Pd8Zn2Bi (No. 12); r2SCAN; Pd 4d projected DOS at the Fermi level (states/eV per Pd atom): 0.28; Zn 3d projected DOS at the Fermi level (states/eV per Zn atom): 0.006; Bi 6s projected DOS at the Fermi level (states/eV per Bi atom): 0.10; Bi 6p projected DOS at the Fermi level (states/eV per Bi atom): 0.42
LaSc5Zn6 (No. 71); r2SCAN; La 5d projected DOS at the Fermi level (states/eV per La atom): 1.55; La 4f projected DOS at the Fermi level (states/eV per La atom): 0.11; Sc 3d projected DOS at the Fermi level (states/eV per Sc atom): 1.31; Zn 3d projected DOS at the Fermi level (states/eV per Zn atom): 0.021
Mg5Pd4Pt (No. 123); r2SCAN; Pd 4d projected DOS at the Fermi level (states/eV per Pd atom): 0.14; Pt 5d projected DOS at the Fermi level (states/eV per Pt atom): 0.23
HfZrNi (No. 69); r2SCAN; Hf 5d projected DOS at the Fermi level (states/eV per Hf atom): 0.88; Zr 4d projected DOS at the Fermi level (states/eV per Zr atom): 0.73; Ni 3d projected DOS at the Fermi level (states/eV per Ni atom): 0.30